Calculated properties

Calculations on an ordered monolayer of the phosphonic acid C10H6F17O3P (R-PO(OH)2 → RPO3* + H2, R = 1H,1H,2H,2H-perfluorodecyl) on bare Pt(111) surface (areal density 2.5 nm⁻², 1-molecule supercell) with BEEF-vdW on rev-vdW-DF2 geometries (remark: not checked against measurements) yield a reaction energy per molecule relative to the uncoated surface and gas-phase molecules (negative = favorable) of -0.11 eV and a work function of the bare surface of 5.92 eV. Calculations on AlSb (F-43m) with Si on 3.12% of the Al sites (5.4×10²⁰ cm⁻³) (periodic array of neutral dopants, at the undoped r2SCAN+rVV10 lattice, no spin-orbit coupling) with r2SCAN (remark: not checked against measurements; its carriers are neither clearly free nor bound) yield a ΔEV on doping (host-core aligned) of -0.023 eV, a band-unfolding weight of the VBM state of 100 % and a Si contribution to the valence band maximum of 0.4 %. Calculations on one nitrogen atom introduced into the amorphous Ta50Si20N30 structure (single-cell result, rate-determining transition state of the easiest path percolating through the periodic cell, local environment Si 1.69, Ta 1.98, Ta 2.05 Å, without zero-point energy) with PBEsol on rescaled r2SCAN geometries (remark: not checked against measurements; exchange with the host's own atoms wasn't searched, and may be easier; for H in metallic glasses such barriers are mostly above the measured ones; a learned potential made the glass) yield a per-atom activation energy of the permeation coefficient with N2 gas as the reference state of 0.73 eV and a diffusion activation energy ED of 2.54 eV. With HSE06 on r2SCAN geometries, we obtain for an In atom (bonded to 6 O; to 5 O without the defect; 2.78 Å from the defect) at interstitial H (charge +1; as a hydroxyl; nearest metals Ga at 2.5 Å, Ga at 2.6 Å, In at 2.8 Å, Ga at 2.8 Å and Ga at 2.8 Å) in amorphous In-Ga oxide (In:Ga = 1:5) (remark: such values missed their lab check, which had only other elements; a learned potential made the glass; includes a lasting rearrangement of the glass) a ¹¹⁵In quadrupolar coupling constant C_Q of -109 MHz. Calculations on niobium diffusion by exchange with a vacancy in WSi2 (I4/mmm) (substitutional on the W site, paired with V_W) with r2SCAN (remark: this method missed its lab check; may not be converged with the cell's size; a structure wasn't relaxed in its final electronic state; an upper bound) yield an extrinsic diffusion activation energy (fixed vacancy concentration) of 7.08 eV. Calculations on a bilayer of boron phosphide on MoSSe (S-Mo-Se from the bottom) in AbA Bc stacking (sites lettered from the bottom, anions in capitals, strained to a common lattice) with rev-vdW-DF2 with spin-orbit coupling (remark: not checked against measurements) yield a valence-band maximum (VBM) energy referenced to the upper vacuum level, at a fraction 0.97 of the path from Γ to K of -5.300 eV, a projected weight of the highest-energy valence band state on layer 1 from the bottom of 90 %, a projected weight of the highest-energy valence band state on layer 2 from the bottom of 10 %, a CBM energy at the K point referenced to the top-surface vacuum level of -4.459 eV, a share of the CBM partial charge density in layer 1 from the bottom of 12 % and a share of the CBM partial charge density in layer 2 from the bottom of 88 %. Calculations on a Zn atom (with a share of the trapped electrons; neighbours O at 1.96 and 1.98 Å; H at 2.00 Å; nearest metal Ga at 2.47 Å; 1.53 Å from the defect) at an O vacancy holding one H (charge -1; as H on metal; the missing O was bonded to 1 In, 1 Ga and 1 Zn; nearest metals Zn at 1.5 Å, Ga at 1.8 Å, In at 2.0 Å, Ga at 2.7 Å and Zn at 3.5 Å) in a-InGaZnO (In:Ga:Zn = 2:1:1) with r2SCAN (remark: not checked against measurements; a learned potential made the glass; the structure isn't a minimum in HSE06; it may ionize in a larger cell; metals trap two of the electrons, and in HSE06 such forms are almost never as stable as charge +1; without the cell's charged background, about 0.2 eV higher per unit of positive charge; with the core hole its sign may differ) yield an initial-state ΔBE(Zn 1s) vs. the Zn mean in the defect-free film of 1.15 eV and an initial-state ΔBE(Zn 1s) vs. the same atom without the defect of 1.09 eV. With HSE06, we obtain for an interstitial O2 molecule in 1:1:2 amorphous In-Ga-Zn oxide (ratio In:Ga:Zn) (adjacent to a void, where the charge 0 state is a triplet O2 molecule with no metal bound to either O, Fermi energy at the conduction band edge, relative to gaseous O2) (remark: a learned potential made the glass; not checked against measurements, and a related check on crystals missed; without dispersion; one site in one model; includes a lasting rearrangement of the glass) an energy of formation for charge state -1 of 0.52 eV and an energy of formation for charge state -2 of 0.02 eV. With HSE06 (partly with r2SCAN force constants) + T-matrix and Boltzmann transport, we obtain for a titanium dopant on a carbon site (Ti_C) in 4H-SiC (P6_3mc) (4H, hexagonal C site, q=+1, 1 unpaired e⁻, Ti in a vacancy–interstitial-like position, 1·10²⁰ defects per cm³, free-carrier scattering neglected) (remark: the same calculation in r2SCAN missed its lab check on dopants that give free carriers; the defect's scattering is probably a little low; leaves out scattering by the defect's spin or reorientation; from a small supercell, whose images affect the defect strongly) an average phonon-defect scattering rate at 2 THz due to force-constant changes only of 0.40 ns⁻¹, an average phonon-defect scattering rate at 3 THz due to force-constant changes only of 2.4 ns⁻¹, an average phonon-defect scattering rate at 4 THz due to force-constant changes only of 9.8 ns⁻¹, an average phonon-defect scattering rate at 6 THz due to force-constant changes only of 140 ns⁻¹, an average phonon-defect scattering rate at 8 THz due to force-constant changes only of 190 ns⁻¹ and an average phonon-defect scattering rate at 12 THz due to force-constant changes only of 180 ns⁻¹. With HSE06 ΔSCF on r2SCAN+rVV10 geometries, we obtain for an S atom (bonded to H and C, and to Zr of the surface; donating an H bond to O) of intact adsorbed MeSH on hydroxylated m-ZrO2(-111) at a bridging OH coverage of 4.5 nm⁻² (θ = 0.75 nm⁻²) (remark: not checked against measurements; at best metastable, as a reacted form is lower) a core-level S 2p3/2 binding-energy shift (relative to S bonded to H and C in gaseous MeSH) of -0.88 eV. With harmonic transition-state theory on r2SCAN+rVV10//rev-vdW-DF2, we obtain for Al(N(CH3)2)2(Cp)* → Al(N(CH3)2)2* + (Cp)* on the Al/Ir-terminated IrAl(110) surface (remark: the same calculation in rev-vdW-DF2 missed its lab check on barriers; an adsorbate's ring lies on the surface, and has nearly left its metal; the barrier may be too low, as DFT didn't follow the whole path) a log10 kf(200 °C) in s⁻¹ of 7.0, a log10 kf(300 °C) in s⁻¹ of 8.2 and a log10 kf(400 °C) in s⁻¹ of 9.0. Calculations on the nitrogen-vacancy pair (N_O–V_O) in m-HfO2 (O sites: CN = 3 to Hf, d_avg = 2.08 Å, and CN = 3 to Hf, d_avg = 2.08 Å, M = 0 μB (q = +3), 1 μB (q = +2), metastable at q = +2) with HSE06 (remark: one charge is never the lowest (negative U); such barriers missed their lab check, and real ones can be far lower) yield an electron capture barrier from Marcus theory (initial charge state +3) of 0.12 eV. Calculations on solid Rh2(C11H19N2)4 (C11H19N2 has SMILES CC(C)(C)c1cc(C(C)(C)C)[n-]n1) (molecular crystal, space group C2/c, Z = 2 in the primitive cell) with r2SCAN-D4//rev-vdW-DF2 (remark: the same calculation in rev-vdW-DF2 missed its lab check on differences between like compounds; melting and decomposition are ignored; this method overstates metal-organics' vapor pressures, on average over tenfold) yield a log₁₀[p_vap(25 °C)/Pa] of -8.9, a log₁₀[p_vap(275 °C)/Pa] of 3.3, a log₁₀[p_vap(325 °C)/Pa] of 4.5, a log₁₀[p_vap(375 °C)/Pa] of 5.5 and a sublimation point at 1 Torr of 506 K. Calculations on an extra Ar atom in amorphous WSi2 (mean over cells) with r2SCAN (remark: not checked against measurements; a site's energy may be too low, if the glass itself settled; a cell of the glass isn't fully settled; the settled glass's own saddles weren't calculated, which makes the barrier unsure; a most stable site has a host atom moved to another place, and a lower one may have been missed; the chain of hops may not join up in DFT; a learned potential made the glass) yield a zero-point energy correction to the activation energy for diffusion of -0.01 eV. Calculations on the gas-phase protolysis MnCp2 + PH3 → Mn(PH2)Cp + CpH with ωB97X-D3(BJ) (remark: a ground state's spin is unsure) yield a distance between the Mn and C atoms of the reacting bond in the first reactant of 2.39 Å, a Mn–C Mayer bond order in the first reactant (reacting bond) of 1.41 and a Hirshfeld atomic charge on manganese in reactant 1 of 0.37 e. With harmonic transition-state theory on optB88-vdW//rev-vdW-DF2, we obtain for the reaction Ta((CH3)3CN)(N(CH3)2)3(NH3)* → Ta((CH3)3CN)(N(CH3)2)2(NH3)* + N(CH3)2* on N-terminated ε-TaN(10-11) (remark: the same calculation in rev-vdW-DF2 missed its lab check on barriers; a pose with a barely broken bond is lower) a log10 kf(200 °C) in s⁻¹ of 12.6, a log10 kf(300 °C) in s⁻¹ of 12.6 and a log10 kf(400 °C) in s⁻¹ of 12.6.